Compound; Space group; System; Functional; Result
hafnium silicate; I4_1/amd; F replacing O adjacent to Ti replacing Hf, spin-1/2 center with charge 0, near-Cs symmetry; r2SCAN on HSE06 geometries; "net spin on all the F atoms 0.02 electrons; net spin on all the Hf atoms 0.01 electrons; net spin on all the O atoms 0.05 electrons; net spin on all the Si atoms 0.00 electrons; net spin on all the Ti atoms 0.92 electrons"
monoclinic HfO2; P21/c; Nb on Hf's site next to interstitial F, charge -1, spin 1/2, about C1 symmetry; DD-PBE0 on HSE06 geometries; "net spin on all the F atoms 0.01 electrons; net spin on all the Hf atoms 0.02 electrons; net spin on all the Nb atoms 0.80 electrons; net spin on all the O atoms 0.17 electrons"